NH₃ adsorbed on ethylbenzene-precovered Ru(101̄5) (1.8 PhEt/nm²), 1.69 nm² cell, PhEt: ethylbenzene | r²SCAN+rVV10//rev-vdW-DF2 (remark: the same calculation in rev-vdW-DF2 missed its lab check on clean surfaces; the clean surface's cell may differ in width) | change in adsorption energy from the clean surface (positive if weaker): 0.45 eV
CH₃OH coadsorbed with acac on Rh(111) (acac preadsorbed at 1.3 nm⁻²), 1.57 nm² cell, acac: acetylacetonate | rev-vdW-DF2 (remark: this method missed its lab check on clean surfaces; the clean surface's cell may differ in width) | change in adsorption energy from the clean surface (positive if weaker): -0.17 eV
MoO2(acac)2 adsorbed on Mo(321) precovered with 1.2 acac per nm², 1.67 nm² cell, acac: acetylacetonate | r²SCAN+rVV10//rev-vdW-DF2 (remark: the same calculation in rev-vdW-DF2 missed its lab check on clean surfaces; an adsorbed state may be short-lived) | change in adsorption energy from the clean surface (positive if weaker): 1.01 eV